First-principles data

According to r²SCAN+rVV10//rev-vdW-DF2, Al(CH3)2Cl* on Al-terminated RuAl(100) precovered by CO* at 11.2 nm⁻² (supercell area of 1.07 nm²) (remark: a rough estimate, and no saddle) has a penetration barrier through the adlayer, relative to the gas-phase molecule of 2.34 eV.
At the DFT (LDA) level, the polar Pca2₁ phase of ZrO2 with 6.25 cat.% Sr and compensating vacancies on 3.12% of O sites (biaxially strained (0%) (111) film, single Zr30Sr2O62 SQS, coherent polarization reversal, O-crossing path through Pbcm (cation planes traversed)) (remark: the same calculation in r2SCAN+rVV10 missed its lab check; real films switch at far lower fields) shows an intrinsic E_c from the steepest slope of the path (forward) of 17.1 MV/cm and a backward-switching intrinsic E_c, from the steepest gradient of the energy–polarization path of 15.8 MV/cm.
According to r²SCAN+rVV10, Pt on As's site in monoclinic As2Se3 in P21/c (on the 4e site with 3 Se neighbours at a mean 2.42 Å) has a nearest-neighbor Pt-Se distance (charge state +1) of 2.45 angstrom, an off-center distance of the Pt dopant, charge state +1 of 0.55 angstrom, a nearest-neighbor Pt-Se distance (charge state 0) of 2.46 angstrom, an off-center distance of the Pt dopant, charge state 0 of 0.52 angstrom, a nearest-neighbor Pt-Se distance (charge state -1) of 2.44 angstrom and an off-center distance of the Pt dopant, charge state -1 of 0.54 angstrom.
At the r²SCAN+rVV10 level, Ru(10-10) + 8.7 F/nm² (adsorbed on the bare surface) (0.92 nm² supercell) (remark: its electronic state is in doubt; r2SCAN+rVV10's magnetism here may be an artefact) shows a ⟨q_Bader⟩ before modification, surface Ru sites taking up 2 added F of -0.04 e, a mean atoms-in-molecules (AIM) Bader charge after the modification for surface Ru having 2 added F in its coordination shell of 0.49 e, a ⟨d(Ru–Ru)⟩ of the intact back bonds before modification for surface Ru bonded to 2 of the added F atoms of 2.627 angstrom and a mean d(Ru–Ru) of intact back bonds, post-modification, surface Ru with 2 added F of 2.680 angstrom.